Computed values

Crystal & Case & Functional & Remark & Initial-state ΔBE(O 1s) vs. the O mean in the defect-free film [eV] & Initial-state O 1s core-level shift (CLS) from the same atom's binding energy in the pristine structure [eV] \\
\hline
amorphous phase of InGaZnO4 (3 K/ps quench) & O atom (bonded to 2 Ga and 1 Zn; 3.41 Å from the defect) at an O vacancy holding one H (charge +1; as H on metal; the missing O was bonded to 2 In, 1 Ga and 1 Zn; nearest metals In at 2.1 Å, Zn at 2.2 Å, Ga at 2.2 Å, In at 2.8 Å and Ga at 3.3 Å) & r²SCAN & not checked against measurements; a learned potential made the glass; includes a lasting rearrangement of the glass; without the cell's charged background, about 0.2 eV higher per unit of positive charge; with the core hole its sign may differ & 0.11 & -0.04 \\